Crystal & Symmetry & System & Functional & Result \\
\hline
TiNbZn$_{2}$ & P4/mmm & - & HSE06 & bulk modulus B 134 GPa \\
Pb$_{4}$CdSTe$_{4}$ & R$\bar{3}$m & +3% uniaxial strain along [1-100] & PBEsol & lowest zone-centre optic mode frequency (negative when imaginary) 30.18 1/cm \\
Na$_{5}$Ga$_{2}$ & R$\bar{3}$m & - & SevenNet-0 (machine-learned potential) & cell volume per atom 26.5 Å3/atom \\
ZnAl$_{2}$SnP$_{4}$ & I$\bar{4}$2m & - & PBEsol & cell volume per atom 21.3 Å3/atom \\